| Crystal | System | Method | Remark | Quadrupole coupling C_Q of ¹¹⁵In [MHz] |
|---|---|---|---|---|
| InGaZnO4 in a low-density amorphous state at 4.75 g/cm³ | In atom (bonded to 5 O at 2.04 to 2.32 Å), quenched structure 4, no defects | LAK on r2SCAN geometries | such values missed their lab check, which had only other elements; a learned potential made the glass; the sign means little, as η is near 1 | -307 |